Calculated properties

| Crystal | Space group | Case | Functional | Result |
|---|---|---|---|---|
| Mo5V | Cmmm, orthorhombic | - | r2SCAN | volume per atom 15.2 Å³ per atom |
| Ba2WO3F4 | Cc | (110) surface | r²SCAN+rVV10 | surface energy per unit area 0.61 J m-2 |
| La16CuO16Se3S8 | Cm | - | r2SCAN | bulk modulus 76 GPa |
| HfCaSb2 | R-3m, rhombohedral | - | r²SCAN+rVV10 | elongation of the Wulff shape 1.06; degree of flatness of the equilibrium particle shape 1; surface area fraction of the dominant form on the equilibrium crystal shape 99 %; weighted surface energy of the Wulff shape 0.68 J m-2; nanoparticle formation energy (size 5 nm) -0.737 eV per atom; Wulff shape sphericity Ψ 0.81 |
| orthorhombic Ta3N5 | - | neutral Ta vacancy | r2SCAN | M_tot(with vacancy) − M_tot(pristine) 1 μB |
| Ir3Zr5(10-11) | P6_122, hexagonal | - | r2SCAN | surface energy per unit area 1.99 J m-2 |
| Ti4Cd2N | Fd-3m | (110) surface | r²SCAN+rVV10 | surface energy per unit area 1.65 J m-2 |
| Ir3SrB2 | P6/mmm, hexagonal | - | r2SCAN | surface energy of the easiest face's energetically favored termination at the upper limit of the B chemical potential 1.70 J m-2 |
| GaNi6Te2(001) | I4mm, tetragonal | - | RPA, on RPBE's structures | CO adsorption energy (RPA) -0.88 eV |
| HgNd2O4 | C2/m, monoclinic | - | r2SCAN | bulk modulus 109 GPa |
| AlFeSc | Amm2, orthorhombic | - | r2SCAN | shear modulus 70 GPa; elastic modulus 170 GPa |
| Hf5Te4 | I4/m, tetragonal | - | r2SCAN | magnetization M 0.00 μ_B/atom |